We ran GGA-PBE on F substituting for C (FC) (next to 2 Hf and 4 Ti) in ordered Hf0.5Ti0.5C in P4/mmm (1 in every 16 substituted) and found that its near-Fermi-level density of states (DOS, window half-width ≈ 0.4 eV) is 0.225 states/eV per atom.
When NbTi3Si2Ge2 in Pm is calculated with r2SCAN+rVV10, the near-Fermi-level density of states (DOS, window half-width ≈ 0.4 eV) is 0.514 states/eV per atom.
When Si substituting for Ge in Sc4Co7Ge6 in Im-3m (8.33% Si) is calculated with r²SCAN, the near-Fermi-level density of states (DOS, window half-width ≈ 0.4 eV) is 0.545 states/eV per atom.
When a neutral W vacancy (next to 2 Mo, 1 S and 5 Te) in W3MoS4Te4 in Pm (24-atom cell) is calculated with r2SCAN+D3(BJ) (remark: doubtful), the near-Fermi-level density of states (DOS, window half-width ≈ 0.4 eV) is 0.336 states/eV per atom.
We ran PBE+D3(BJ) on Sc3NSe3 in P-62m and found that its near-Fermi-level density of states (DOS, window half-width ≈ 0.4 eV) is 0.098 states/eV per atom.
We ran vdW-DF on Cl substituting for S in thiospinel CuTi2S4 in Fd-3m (12.5% Cl) (remark: doubtful) and found that its near-Fermi-level density of states (DOS, window half-width ≈ 0.4 eV) is 0.684 states/eV per atom.
We ran GGA-PBE on a substitutional Pt atom (PtRu) in face-centered cubic ruthenium (1 in every 27 substituted) and found that its near-Fermi-level density of states (DOS, window half-width ≈ 0.4 eV) is 1.067 states/eV per atom.
When Hf substituting for Ti (HfTi) (site 1 of 2) in Ti2IrPtSi4 (titanium iridium platinum silicide) in Pm (+1.5% biaxial strain in the (100) plane (indexed on the ordered cell), 25% Hf doping) is calculated with PW91, the near-Fermi-level density of states (DOS, window half-width ≈ 0.4 eV) is 0.441 states/eV per atom.
When a neutral Si vacancy (site 3 of 3) in MoSi3C4 in P3m1 (32-atom cell) is calculated with r²SCAN, the near-Fermi-level density of states (DOS, window half-width ≈ 0.4 eV) is 0.256 states/eV per atom.
We ran GGA-PBE on In3BN4 in P-43m (remark: doubtful) and found that its near-Fermi-level density of states (DOS, window half-width ≈ 0.4 eV) is 0.023 states/eV per atom.
When a neutral Ba monovacancy (VBa) (site 1 of 2) in BaNbO3 (barium niobium oxide) in P6_3/mmc (calculated in a cell of 30 atoms) is calculated with DFT-LDA, the near-Fermi-level density of states (DOS, window half-width ≈ 0.4 eV) is 0.249 states/eV per atom.
When Mg substituting for Ga (MgGa) (next to 3 P and 1 Sb) in ordered GaP0.5Sb0.5 in P3m1 (1 in every 18 substituted) is calculated with r²SCAN, the near-Fermi-level density of states (DOS, window half-width ≈ 0.4 eV) is 0.102 states/eV per atom.
When ZrTi2CN2 in P3m1 is calculated with rSCAN, the near-Fermi-level density of states (DOS, window half-width ≈ 0.4 eV) is 0.346 states/eV per atom.
When a neutral H interstitial (H_i) in molybdenum mononitride (MoN) in P6_3/mmc (calculated in a cell of 32 atoms) is calculated with r²SCAN, the near-Fermi-level density of states (DOS, window half-width ≈ 0.4 eV) is 0.389 states/eV per atom.
We ran vdW-DF on HfPtSe4 (hafnium platinum selenide) in P-3m1 and found that its near-Fermi-level density of states (DOS, window half-width ≈ 0.4 eV) is 0.069 states/eV per atom.
When Si substituting for Al (SiAl) in AlCu intermetallic in P-6m2 (1 in every 18 substituted) is calculated with GGA-PBE (remark: doubtful), the near-Fermi-level density of states (DOS, window half-width ≈ 0.4 eV) is 0.263 states/eV per atom.
We ran GGA-PBEsol on a neutral W monovacancy (VW) in ordered W0.5Mo0.5 in Cmme (-1.6% biaxial strain in the (001) plane (cubic {110}), 36-atom supercell) and found that its near-Fermi-level density of states (DOS, window half-width ≈ 0.4 eV) is 0.554 states/eV per atom.
We ran r²SCAN on Cu substituting for Co (CuCo) in Fe2CoNi intermetallic in P4/mmm (with 25% copper) and found that its near-Fermi-level density of states (DOS, window half-width ≈ 0.4 eV) is 0.878 states/eV per atom, its degree of spin polarisation around E_F is -68.57 %, its total magnetization of the cell is 32.52 μB and its maximum local spin moment is 3.063 μB.
We ran GGA-PBE on a neutral Ir monovacancy (VIr) in IrCo2 intermetallic in Immm (biaxial ε_∥ = +4.5% on (010), 24 atoms/cell) and found that its near-Fermi-level density of states (DOS, window half-width ≈ 0.4 eV) is 1.573 states/eV per atom, its total magnetization of the cell is 0.006 μB and its maximum local spin moment is 1.649 μB.
We ran r²SCAN on Ge5SnSiC5 in Pm and found that its near-Fermi-level density of states (DOS, window half-width ≈ 0.4 eV) is 0.122 states/eV per atom.
When Fe substituting for Au in Au in Fm-3m (1 in 27) is calculated with PW91 (remark: doubtful), the near-Fermi-level density of states (DOS, window half-width ≈ 0.4 eV) is 0.334 states/eV per atom.
When ordered Hf0.5Ti0.5Si2 in Amm2 is calculated with GGA-PBE, the near-Fermi-level density of states (DOS, window half-width ≈ 0.4 eV) is 0.275 states/eV per atom.
When a neutral Si-on-C antisite defect (SiC) in Si2CGe in Pmn2_1 (calculated in a cell of 32 atoms) is calculated with r2SCAN+D3(BJ), the near-Fermi-level density of states (DOS, window half-width ≈ 0.4 eV) is 0.156 states/eV per atom.
We ran MS2 on As substituting for Te (AsTe) (site 1 of 8) in ordered Mo0.25W0.75Te2 in Pm (with 12.5% arsenic) and found that its near-Fermi-level density of states (DOS, window half-width ≈ 0.4 eV) is 0.321 states/eV per atom.
When a free-standing 2D crystal of NbWS4 (niobium tungsten sulfide) is calculated with GGA-PBE, the near-Fermi-level density of states (DOS, window half-width ≈ 0.4 eV) is 0.436 states/eV per atom.
When Ge substituting for Sb (GeSb) in SrCuSb (strontium copper antimonide) in P6_3/mmc (1 in every 8 substituted) is calculated with GGA-PBEsol, the near-Fermi-level density of states (DOS, window half-width ≈ 0.4 eV) is 0.154 states/eV per atom.
When Cu substituting for Ir (CuIr) in C15 Ir2Y in Fd-3m (1 in every 16 substituted) is calculated with GGA-PBE, the near-Fermi-level density of states (DOS, window half-width ≈ 0.4 eV) is 0.679 states/eV per atom.
We ran GGA-PBEsol on vanadium substituting for Nb (site 1 of 5) in ordered Ta0.375Nb0.625N in Pm (1 in every 10 substituted) and found that its near-Fermi-level density of states (DOS, window half-width ≈ 0.4 eV) is 0.208 states/eV per atom.
When a neutral Li interstitial (Li_i) in IrWO5 (iridium tungsten oxide) in Amm2 (calculated in a cell of 28 atoms) is calculated with vdW-DF2, the near-Fermi-level density of states (DOS, window half-width ≈ 0.4 eV) is 0.282 states/eV per atom.
We ran PW91 on SrPtAs (strontium platinum arsenide) in P6_3/mmc and found that its near-Fermi-level density of states (DOS, window half-width ≈ 0.4 eV) is 0.550 states/eV per atom.
When W2MoC3 in P-6m2 is calculated with LAK, the near-Fermi-level density of states (DOS, window half-width ≈ 0.4 eV) is 0.148 states/eV per atom.
When C14 HfAl2 in P63/mmc is calculated with AM05 (remark: doubtful: the average over energy may be far from the value at the Fermi level itself, and can even change the other way), the near-Fermi-level density of states (DOS, window half-width ≈ 0.4 eV) is 0.361 states/eV per atom.